Calculated properties

We ran DFT-LDA on CuAg3Se2 (R-3m, no. 166) (remark: doubtful: it includes the strain energy of another functional's geometry) and found that its energy relative to the R32 phase is 251.4 meV/atom.